formula, symmetry, case, method, remark, result
triclinic ZnGa2S2TeSe, "P1, no. 1", -, PBEsol, -, optical absorption threshold at 10 per micron 2.318 eV; optical reflectivity at a wavelength of 589 nm 30.97 %; index of refraction at 589 nm 3.496; extinction coefficient at 589 nm 0.214; index of refraction at 193 nm 1.822; extinction coefficient at 193 nm 2.256
tetragonal MgCd2HgS4, "I-42m, no. 121", uniaxial strain ∥ [100]: +0.8%, HSE06, -, optical absorption threshold at 10 per micron 3.681 eV; optical reflectivity at a wavelength of 589 nm 17.23 %; index of refraction at 589 nm 2.420; extinction coefficient at 589 nm 0.005; index of refraction at 193 nm 2.508; extinction coefficient at 193 nm 1.090
orthorhombic Au2CdGeS4, "Pmn2_1, no. 31", in the Ag2CdGeS4 lattice, PBEsol, -, optical absorption threshold at 10 per micron 2.135 eV; optical reflectivity at a wavelength of 589 nm 33.07 %; index of refraction at 589 nm 3.657; index of refraction at 193 nm 1.877; extinction coefficient at 193 nm 1.897
orthorhombic KCO2H, "Cmcm, no. 63", -2% (100) biaxial strain, r²SCAN, -, optical absorption threshold at 10 per micron 6.052 eV; optical reflectivity at a wavelength of 589 nm 4.926 %; index of refraction at 589 nm 1.571; extinction coefficient at 589 nm 0.000; index of refraction at 193 nm 2.036; extinction coefficient at 193 nm 0.705
tetragonal Ba2CuInO3S, "P4/nmm, no. 129", shear strain of +4.5% between the [110] and [001] directions, PBEsol, -, optical absorption threshold at 10 per micron 2.536 eV; optical reflectivity at a wavelength of 589 nm 21.38 %; index of refraction at 589 nm 2.699; extinction coefficient at 589 nm 0.219; index of refraction at 193 nm 2.542; extinction coefficient at 193 nm 1.675
monoclinic Ga3Al5PAs7, "Pm, no. 6", in the In3Al5PAs7 lattice, r²SCAN, -, optical absorption threshold at 10 per micron 2.332 eV; optical reflectivity at a wavelength of 589 nm 33.44 %; index of refraction at 589 nm 3.723; extinction coefficient at 589 nm 0.258; index of refraction at 193 nm 1.275; extinction coefficient at 193 nm 2.549
tetragonal ordered Ga0.8Al0.2P, "I-4m2, no. 119", under 1.5 GPa pressure, TASK, -, optical absorption threshold at 10 per micron 3.772 eV; optical reflectivity at a wavelength of 589 nm 24.43 %; index of refraction at 589 nm 2.955; extinction coefficient at 589 nm 0.000; extinction coefficient at 193 nm 2.906
MgAl2O4 spinel, Fd-3m, +0.75% uniaxial strain along [111], PBEsol, "doubtful: the k-mesh, or the interpolation on it, may be too coarse", optical absorption threshold at 10 per micron 5.720 eV